At the PBEsol level, a (110) surface slab of scandium monoselenide (thickness ≈ 12 Å) shows a work function Φ of 2.98 eV.

At the PBE level, the (10-10) surface of CoFe (R-3m) (5.0 Å film) shows a work function Φ of 4.13 eV.

According to r2SCAN, the (001) surface of CoNi2Si6 (Immm) (11.4 Å film) has a work function Φ of 4.92 eV.

According to PBEsol, the Ti3MoN2(010) surface (Imm2) (4.1 Å slab) has a work function Φ of 3.33 eV.

According to PBEsol, the CoPtAl2(010) surface (Pmc2_1) (5.2 Å slab) has a work function Φ of 4.28 eV.

At the r2SCAN level, the Ti2HfCN2(010) surface (Imm2) (8.7 Å slab) shows a work function Φ of 2.92 eV.

At the WC level, the (100) surface of PtCuAl4 (I422) (12.2 Å film) shows a work function Φ of 4.17 eV.

According to RPBE+D3, the CuSi2P3(11-20) surface (P3m1) (7.5 Å slab) has a work function Φ of 4.78 eV.

At the PBEsol level, a (100) surface slab of TaWMo (film thickness ~8 Å, plane indexed on the ordered lattice, Ti replacing the outermost Mo atoms) shows a work function Φ of 3.84 eV.

At the r2SCAN level, the TiVSi4(010) surface (Amm2) (3.5 Å slab) shows a work function Φ of 4.64 eV.

At the PBE level, the (010) surface of Ca2ZnSn (Amm2) (4.4 Å film) shows a work function Φ of 2.35 eV.

At the HSE06 level, a 2D form of Zr2Te3Se (remark: doubtful: this k-mesh is coarse for a metal) shows a work function Φ of 4.70 eV.

According to rev-vdW-DF2, the W3Mo2(001) surface (C2/m) (14.9 Å slab) has a work function Φ of 4.12 eV.

At the PBEsol+D3(BJ) level, a (100) surface slab of K2Au3 (around 7 angstroms thick, outermost gold swapped out for silver) shows a work function Φ of 2.95 eV.

At the PBE level, the AuAg(11-20) surface (R-3m) (4.4 Å slab) shows a work function Φ of 4.77 eV.

According to revPBE, the (100) surface of rutile WO2 (P42/mnm) (5.0 Å film) has a work function Φ of 5.89 eV. In experiments on WO2 (P21/c), the work function is 4.95 eV.